With rev-vdW-DF2, we obtain for the dissociation of adsorbed Al(CH3)2Cl into adsorbed Al(CH3)2 and Cl on Al/Ni-terminated NiAl(110) at a preadsorbed Ni coverage of 22.4 nm⁻² (surface cell area 0.94 nm²) (remark: the surface itself rearranges; the layer rearranges into a higher form than its reference, and a lower one may exist) a length of the breaking Al-Cl bond in the transition state of 2.62 Å, a ν‡ (magnitude of the imaginary frequency, fixed slab) of 79 cm⁻¹, a net Bader charge on the adsorbate in the activated complex of 0.37 e and a zero-point energy contribution to the forward activation barrier of 0.00 eV.